| compound | space group | case | theory | result |
|---|---|---|---|---|
| disilicon dinitride oxide | - | recoiling N atom, sinoite lattice with c < b < a, 3-fold Si-coordinated site, cell size 200 atoms, temperature 0 K, [-0.82 0.89 1] knock-on, 38° off the vector to a bonded neighbour, O atom 2.5 Å ahead with a lateral offset of 1.0 Å, one simulation with 20.6 eV transferred to the struck atom | r2SCAN molecular dynamics | PE at 25.89 fs, referenced to the perfect lattice 13.69 eV; PE at 38.94 fs, referenced to the perfect lattice 15.89 eV; PE at 60.3 fs, referenced to the perfect lattice 15.74 eV; PE at 87.99 fs, referenced to the perfect lattice 15.63 eV; PE at 130.09 fs, referenced to the perfect lattice 15.16 eV; PE at 196.18 fs, referenced to the perfect lattice 14.98 eV |
| BN | F-43m | recoiling B atom, bonded to 4 N, 184-atom cell at 0 K, kicked along [-1 0.15 0.55], 46° from pointing at a bonded neighbour, on a line that passes 0.7 Å from the N atom 2.9 Å ahead, one trajectory after a recoil of 97.2 eV | r2SCAN molecular dynamics | PE at 23.05 fs, referenced to the perfect lattice 61.53 eV; PE at 34.42 fs, referenced to the perfect lattice 80.28 eV; PE at 51.45 fs, referenced to the perfect lattice 60.23 eV; PE at 76.62 fs, referenced to the perfect lattice 57.96 eV; PE at 114.61 fs, referenced to the perfect lattice 48.54 eV; PE at 172.57 fs, referenced to the perfect lattice 40.98 eV |